{"compound": "Hf on Si's site near the interface of orthorhombic Hf0.5Zr0.5O2(100) on amorphous SiO2", "system": "1.0 Å into the amorphous SiO2 from interface 2, at a site bonded to 5 O, Fermi level at the VBM of orthorhombic Hf0.5Zr0.5O2, against hcp Hf and Si", "method": "r2SCAN meta-GGA", "remark": "one site in one model; not checked against measurements", "E_form(q = +2) [eV]": -3.76, "E_form(q = +1) [eV]": -2.57, "E_form(q = 0) [eV]": -2.00}
{"compound": "interstitial Cu near the interface of amorphous SiO2 on amorphous InGaZnO4", "system": "0.2 Å into the amorphous InGaZnO4 from interface 2, bonded to 4 O at charge +3, bonded to 2 O at charge +1, Fermi level at the VBM of amorphous InGaZnO4, against fcc Cu", "method": "r2SCAN meta-GGA", "remark": "one site in one model; not converged with the cell's size; not checked against measurements", "E_form(q = +2) [eV]": -2.10}
{"compound": "cyclo[CH2CH2CH2CH2CH] adsorbed on Al-terminated Ni2Al3(10-11)", "method": "r2SCAN+rVV10//rev-vdW-DF2", "remark": "the same calculation in rev-vdW-DF2 missed its lab check", "reaction energy of formation from gaseous CH₄ and gaseous H₂ [eV]": 3.46}
{"compound": "CHC(O)CHC(O)O adsorbate on Pt(111)", "method": "RPBE//rev-vdW-DF2", "remark": "the same calculation in rev-vdW-DF2 missed its lab check", "formation energy taking CH₄(g), H₂O(g) and H₂(g) as reference states [eV]": 8.61}
{"compound": "interstitial oxygen near the 4H-SiC(0001)/Al₂O₃ interface", "system": "0.5 Å into the amorphous Al2O3 from interface 2, the C face, (000-1), of 4H-SiC against Al2O3, bonded to 3 Al at charge 0, bonded to 4 Al at charge -2, Fermi level at the VBM of 4H-SiC, against O2 molecules", "method": "HSE06 hybrid DFT", "remark": "one site in one model; includes a wider rearrangement of the stack; the defect moves or rebonds away from this site; its depth differs with its charge; not checked against measurements", "E_form(q = -2) [eV]": 0.23}
{"compound": "extra O atom at an interstitial site near the amorphous HfO₂/amorphous Al₂O₃ interface", "system": "0.1 Å into the amorphous Al2O3 from interface 2, bonded to 1 Al + 2 Hf + 1 O at charge 0, bonded to 1 Al + 2 Hf at charge -2, Fermi level at the VBM of amorphous HfO2, against O2 molecules", "method": "HSE06 hybrid DFT", "remark": "one site in one model; not converged with the cell's size; not checked against measurements", "E_form(q = 0) [eV]": 0.90, "E_form(q = -1) [eV]": 2.88}
{"compound": "TaBr adsorbed on Al-terminated Al3Ta(110) precovered with 6.5 Al per nm²", "system": "1.4 nm² cell", "method": "r2SCAN+rVV10//rev-vdW-DF2", "remark": "the same calculation in rev-vdW-DF2 missed its lab check on clean surfaces", "E_f [reference phases: Ta(s), HBr(g), H₂(g)] [eV]": -0.84, "ΔE_ads relative to the clean surface (positive = weaker adsorption) [eV]": -0.51}
{"compound": "SiFN(CH₃)₂ adsorbed on the (131) surface of C54-phase TiSi₂ with mixed Si/Ti termination (lattice parameters a < b < c)", "method": "rev-vdW-DF2", "remark": "this method missed its lab check", "E_form relative to CH₄, NH₃, SiH₄, HF and H₂ gases [eV]": -1.63}
{"compound": "Zr(CH3C(CH2)CH3)Cl3 adsorbed on Al-terminated D023-ZrAl3(110)", "method": "r2SCAN+rVV10//rev-vdW-DF2", "remark": "the same calculation in rev-vdW-DF2 missed its lab check", "ΔE_f [Zr(s), CH₄(g), HCl(g), H₂(g) reference] [eV]": -3.76}
{"compound": "extra O atom at an interstitial site near the amorphous Al₂O₃/amorphous In₃GaZn₂O₈ interface", "system": "a-Al₂O₃, 1.5 Å from interface 2, 2 O (q = +2) or 2 Al + 1 Ga (q = -2) neighbors, E_F at a-In₃GaZn₂O₈ VBM, chemical potential from the O₂ molecule", "method": "HSE06 hybrid DFT", "remark": "one site in one model; not checked against measurements", "E_form(q = 0) [eV]": 0.99}
{"compound": "C_i near the interface of nitrided SiO₂ with polar-face 4H-SiC", "system": "0.6 Å into the amorphous SiO2 from interface 2, the C face, (000-1), of 4H-SiC against nitrided SiO2, bonded to 1 N + 1 O + 1 Si at charge +2, bonded to 1 N + 1 O + 2 Si at charge -2, Fermi level at the VBM of 4H-SiC, against graphite", "method": "r2SCAN meta-GGA", "remark": "one site in one model; not checked against measurements", "E_form(q = +2) [eV]": 3.78}
{"compound": "extra In atom at an interstitial site near the amorphous HfO₂/amorphous In₃GaZn₂O₈ interface", "system": "0.5 Å into the amorphous HfO2 from interface 1, bonded to 5 O at charge +3, bonded to 5 O + 1 Zn at charge +1, Fermi level at the VBM of amorphous In3GaZn2O8, against tetragonal In", "method": "HISS", "remark": "one site in one model; includes a wider rearrangement of the stack; the defect moves or rebonds away from this site; a hybrid's energy for a metal is a doubtful reference; not checked against measurements", "E_form(q = +3) [eV]": -6.47, "E_form(q = +2) [eV]": -2.56}